Calculated properties

* inverse Heusler Ti2FeGa [F-43m], -1.2% uniaxial strain along [111]: TM density of states within about 0.2 eV of the Fermi level 1.657 states/eV per atom, mean Fermi velocity 1.491 10⁵ m/s, energy relative to the unstrained cell 1.315 meV/atom, uniaxial stress, positive in tension -2.367 GPa
* TiNbSe2Te2 [P3m1], on the lattice of HfNbSe2Te2: DFT (LDA) density of states within about 0.2 eV of the Fermi level 0.659 states/eV per atom
* InGaSb2 [P-4m2]: OFR2 density of states within about 0.2 eV of the Fermi level 0.384 states/eV per atom, mean Fermi velocity 10.17 10⁵ m/s
* hexagonal PbCuSc [P-62m, no. 189], biaxially strained by -0.8% in the (10-10) plane: DFT-PBEsol density of states within about 0.2 eV of the Fermi level 0.200 states/eV per atom, energy relative to the unstrained cell 1.295 meV/atom, mean in-plane stress, positive in tension -1.223 GPa